We ran r2SCAN shifted to the HSE06 gap on KUO3Br (Cmcm) and found that its long-wavelength limit of the optical refractive index n_∞ is 1.84, its high-frequency dielectric constant ε_∞ is 3.40, its RI at 589 nm is 1.90, its long-wavelength birefringence is 0.081, its birefringence (λ = 589 nm) is 0.112 and its Abbe number (ν_d) is 20.

We ran r2SCAN shifted to the HSE06 gap on Ag2MgInF7 (Imma) and found that its long-wavelength limit of the optical refractive index n_∞ is 1.55, its high-frequency dielectric constant ε_∞ is 2.39, its RI at 589 nm is 1.56, its long-wavelength birefringence is 0.007, its birefringence (λ = 589 nm) is 0.007 and its Abbe number (ν_d) is 54.

We ran r2SCAN+rVV10 shifted to the HSE06 gap on CrSBr (Pmmn) and found that its long-wavelength limit of the optical refractive index n_∞ is 2.62, its high-frequency dielectric constant ε_∞ is 6.88, its RI at 589 nm is 3.04, its long-wavelength birefringence is 0.487, its birefringence (λ = 589 nm) is 1.123 and its photon energy hν at the 1 per micron onset of direct absorption is 1.80 eV.

We ran r2SCAN shifted to the HSE06 gap on AgAuSe (Cmcm) and found that its long-wavelength limit of the optical refractive index n_∞ is 2.95, its high-frequency dielectric constant ε_∞ is 8.72, its RI at 589 nm is 3.39, its long-wavelength birefringence is 0.088, its birefringence (λ = 589 nm) is 0.111 and its photon energy hν at the 1 per micron onset of direct absorption is 1.21 eV.

When Li2AgBrCl2 (Cmc21, No. 36) is calculated with r2SCAN shifted to the HSE06 gap, the long-wavelength limit of the optical refractive index n_∞ is 1.72, the high-frequency dielectric constant ε_∞ is 2.95, the RI at 589 nm is 1.75, the long-wavelength birefringence is 0.018, the birefringence (λ = 589 nm) is 0.023 and the Abbe number (ν_d) is 36.

When C10H8N2O5 (Ima2, No. 46) is calculated with r2SCAN+rVV10 shifted to the HSE06 gap, the long-wavelength limit of the optical refractive index n_∞ is 1.83, the high-frequency dielectric constant ε_∞ is 3.34, the RI at 589 nm is 1.91, the long-wavelength birefringence is 0.504, the birefringence (λ = 589 nm) is 0.606 and the photon energy hν at the 1 per micron onset of direct absorption is 2.71 eV.

When Rb2MgNp3O12 (R-3m) is calculated with r2SCAN shifted to the HSE06 gap, the long-wavelength limit of the optical refractive index n_∞ is 1.96, the high-frequency dielectric constant ε_∞ is 3.86, the RI at 589 nm is 2.03, the long-wavelength birefringence is 0.077, the birefringence (λ = 589 nm) is 0.117 and the Abbe number (ν_d) is 18.

When K2PbCoCl6 (P-1) is calculated with r2SCAN+U+rVV10 shifted to the HSE06 gap, the long-wavelength limit of the optical refractive index n_∞ is 1.83, the high-frequency dielectric constant ε_∞ is 3.34, the RI at 589 nm is 1.87, the long-wavelength birefringence is 0.026, the birefringence (λ = 589 nm) is 0.029 and the Abbe number (ν_d) is 25.

When RbCeIn2I6 (R3) is calculated with r2SCAN+U shifted to the HSE06 gap, the long-wavelength limit of the optical refractive index n_∞ is 1.94, the high-frequency dielectric constant ε_∞ is 3.75, the RI at 589 nm is 2.01, the long-wavelength birefringence is 0.020, the birefringence (λ = 589 nm) is 0.027 and the Abbe number (ν_d) is 17.

When Tl2Sr3Cl8 (C2/m, No. 12) is calculated with r2SCAN+rVV10 shifted to the HSE06 gap, the long-wavelength limit of the optical refractive index n_∞ is 1.69, the high-frequency dielectric constant ε_∞ is 2.87, the RI at 589 nm is 1.73, the long-wavelength birefringence is 0.008, the birefringence (λ = 589 nm) is 0.009 and the Abbe number (ν_d) is 32.

We ran r2SCAN shifted to the HSE06 gap on Ba2ZrSnO6 (Fm-3m) and found that its long-wavelength limit of the optical refractive index n_∞ is 1.99, its high-frequency dielectric constant ε_∞ is 3.96, its RI at 589 nm is 2.02, its Abbe number (ν_d) is 43, its photon energy hν at the 1 per micron onset of direct absorption is 6.30 eV and its computed E_onset − E_g is 0.45 eV.

We ran r2SCAN+rVV10 shifted to the HSE06 gap on Ba3GeTe4 (Pmn21) and found that its long-wavelength limit of the optical refractive index n_∞ is 2.56, its high-frequency dielectric constant ε_∞ is 6.53, its RI at 589 nm is 2.89, its long-wavelength birefringence is 0.145, its birefringence (λ = 589 nm) is 0.235 and its photon energy hν at the 1 per micron onset of direct absorption is 2.50 eV.

When Cs4SnSiSe6 (Cm, No. 8) is calculated with r2SCAN+rVV10 shifted to the HSE06 gap, the long-wavelength limit of the optical refractive index n_∞ is 2.06, the high-frequency dielectric constant ε_∞ is 4.23, the RI at 589 nm is 2.16, the long-wavelength birefringence is 0.138, the birefringence (λ = 589 nm) is 0.173 and the Abbe number (ν_d) is 12.

When S4N2 (P42nm, No. 102) is calculated with r2SCAN+rVV10 shifted to the HSE06 gap, the long-wavelength limit of the optical refractive index n_∞ is 2.34, the high-frequency dielectric constant ε_∞ is 5.47, the RI at 589 nm is 2.72, the long-wavelength birefringence is 0.648, the birefringence (λ = 589 nm) is 1.046 and the photon energy hν at the 1 per micron onset of direct absorption is 2.32 eV.

When FrTl2F7 (Cmmm) is calculated with r2SCAN shifted to the HSE06 gap, the long-wavelength limit of the optical refractive index n_∞ is 1.64, the high-frequency dielectric constant ε_∞ is 2.69, the RI at 589 nm is 1.67, the long-wavelength birefringence is 0.025, the birefringence (λ = 589 nm) is 0.028 and the Abbe number (ν_d) is 33.

We ran r2SCAN shifted to the HSE06 gap on SrZnF4 (P21/c, No. 14) and found that its long-wavelength limit of the optical refractive index n_∞ is 1.48, its high-frequency dielectric constant ε_∞ is 2.18, its RI at 589 nm is 1.48, its long-wavelength birefringence is 0.012, its birefringence (λ = 589 nm) is 0.013 and its Abbe number (ν_d) is 98. In experiments on SrZnF4 (I41/a), the refractive index is 1.455 (at 589 nm, mean index of uniaxial crystal).

When In2SiF8 (C2/m, No. 12) is calculated with r2SCAN+rVV10 shifted to the HSE06 gap, the long-wavelength limit of the optical refractive index n_∞ is 1.62, the high-frequency dielectric constant ε_∞ is 2.63, the RI at 589 nm is 1.67, the long-wavelength birefringence is 0.188, the birefringence (λ = 589 nm) is 0.263 and the Abbe number (ν_d) is 16.

When KTlNpCl6 (P-31c, No. 163) is calculated with r2SCAN+rVV10 shifted to the HSE06 gap, the long-wavelength limit of the optical refractive index n_∞ is 1.74, the high-frequency dielectric constant ε_∞ is 3.04, the RI at 589 nm is 1.78, the long-wavelength birefringence is 0.028, the birefringence (λ = 589 nm) is 0.030 and the Abbe number (ν_d) is 25.

We ran r2SCAN+rVV10 shifted to the HSE06 gap on Ba2TaAs3 (Cmce) and found that its long-wavelength limit of the optical refractive index n_∞ is 3.44, its high-frequency dielectric constant ε_∞ is 11.8, its RI at 589 nm is 3.53, its long-wavelength birefringence is 0.721, its birefringence (λ = 589 nm) is 1.226 and its photon energy hν at the 1 per micron onset of direct absorption is 0.68 eV.

We ran r2SCAN+U+rVV10 shifted to the HSE06 gap on CsLiMnCl4 (P21/m, No. 11) and found that its long-wavelength limit of the optical refractive index n_∞ is 1.67, its high-frequency dielectric constant ε_∞ is 2.78, its RI at 589 nm is 1.69, its long-wavelength birefringence is 0.036, its birefringence (λ = 589 nm) is 0.038 and its Abbe number (ν_d) is 44.

We ran r2SCAN shifted to the HSE06 gap on K(IF5)2(HF2) (I4/mcm, No. 140) and found that its long-wavelength limit of the optical refractive index n_∞ is 1.52, its high-frequency dielectric constant ε_∞ is 2.32, its RI at 589 nm is 1.54, its long-wavelength birefringence is 0.063, its birefringence (λ = 589 nm) is 0.067 and its Abbe number (ν_d) is 45.

We ran r2SCAN+rVV10 shifted to the HSE06 gap on C12H28O4P2PtS4 (P-1) and found that its long-wavelength limit of the optical refractive index n_∞ is 1.75, its high-frequency dielectric constant ε_∞ is 3.05, its RI at 589 nm is 1.78, its long-wavelength birefringence is 0.172, its birefringence (λ = 589 nm) is 0.198 and its Abbe number (ν_d) is 31.

We ran r2SCAN+rVV10 shifted to the HSE06 gap on Na3CeNp2Te6 (C2/m, No. 12) and found that its long-wavelength limit of the optical refractive index n_∞ is 2.59, its high-frequency dielectric constant ε_∞ is 6.70, its RI at 589 nm is 3.17, its long-wavelength birefringence is 0.311, its birefringence (λ = 589 nm) is 0.950 and its photon energy hν at the 1 per micron onset of direct absorption is 1.82 eV.

We ran r2SCAN shifted to the HSE06 gap + SOC on CsAt (Pm-3m) and found that its long-wavelength limit of the optical refractive index n_∞ is 1.96, its high-frequency dielectric constant ε_∞ is 3.85, its RI at 589 nm is 2.05, its Abbe number (ν_d) is 14, its photon energy hν at the 1 per micron onset of direct absorption is 3.19 eV and its computed E_onset − E_g is 0.04 eV.

We ran r2SCAN+U shifted to the HSE06 gap on K2NiTeO6 (R3, No. 146) and found that its long-wavelength limit of the optical refractive index n_∞ is 2.07, its high-frequency dielectric constant ε_∞ is 4.29, its RI at 589 nm is 2.22, its long-wavelength birefringence is 0.213, its birefringence (λ = 589 nm) is 0.295 and its Abbe number (ν_d) is 8.3.

We ran r2SCAN+U+rVV10 shifted to the HSE06 gap on MnGa2Br4Cl4 (C2/m, No. 12) and found that its long-wavelength limit of the optical refractive index n_∞ is 1.82, its high-frequency dielectric constant ε_∞ is 3.33, its RI at 589 nm is 1.86, its long-wavelength birefringence is 0.061, its birefringence (λ = 589 nm) is 0.066 and its Abbe number (ν_d) is 33.

When Li2ThSb2 (P-3m1, No. 164) is calculated with r2SCAN+rVV10 shifted to the HSE06 gap, the long-wavelength limit of the optical refractive index n_∞ is 3.53, the high-frequency dielectric constant ε_∞ is 12.4, the RI at 589 nm is 4.09, the long-wavelength birefringence is 0.393, the birefringence (λ = 589 nm) is 0.730 and the photon energy hν at the 1 per micron onset of direct absorption is 1.39 eV.

We ran r2SCAN+rVV10 shifted to the HSE06 gap on Rb2Li2PaS4 (C2/m, No. 12) and found that its long-wavelength limit of the optical refractive index n_∞ is 2.03, its high-frequency dielectric constant ε_∞ is 4.11, its RI at 589 nm is 2.11, its long-wavelength birefringence is 0.084, its birefringence (λ = 589 nm) is 0.099 and its photon energy hν at the 1 per micron onset of direct absorption is 2.49 eV.

We ran r2SCAN+U shifted to the HSE06 gap on Sr4NiTaO8 (Cmmm) and found that its long-wavelength limit of the optical refractive index n_∞ is 2.09, its high-frequency dielectric constant ε_∞ is 4.37, its RI at 589 nm is 2.30, its long-wavelength birefringence is 0.078, its birefringence (λ = 589 nm) is 0.024 and its photon energy hν at the 1 per micron onset of direct absorption is 2.26 eV.

We ran r2SCAN+U shifted to the HSE06 gap on K2FeF5 (Pnma) and found that its long-wavelength limit of the optical refractive index n_∞ is 1.48, its high-frequency dielectric constant ε_∞ is 2.19, its RI at 589 nm is 1.49, its long-wavelength birefringence is 0.005, its birefringence (λ = 589 nm) is 0.005 and its Abbe number (ν_d) is 53.

We ran r2SCAN+U+rVV10 shifted to the HSE06 gap on NaTl3VCl6 (R-3m, No. 166) and found that its long-wavelength limit of the optical refractive index n_∞ is 1.89, its high-frequency dielectric constant ε_∞ is 3.57, its RI at 589 nm is 1.94, its long-wavelength birefringence is 0.059, its birefringence (λ = 589 nm) is 0.073 and its photon energy hν at the 1 per micron onset of direct absorption is 3.24 eV.

When PbPdBr6 (C2/c, No. 15) is calculated with r2SCAN+rVV10 shifted to the HSE06 gap, the long-wavelength limit of the optical refractive index n_∞ is 2.75, the high-frequency dielectric constant ε_∞ is 7.58, the RI at 589 nm is 3.96, the long-wavelength birefringence is 0.142, the birefringence (λ = 589 nm) is 0.591 and the photon energy hν at the 1 per micron onset of direct absorption is 1.75 eV.